compound & symmetry & method & bulk modulus B [GPa] \\
\hline
UPdSn & P6/mmm, No. 191 & PET-OMat-S (machine-learned potential) & 85 \\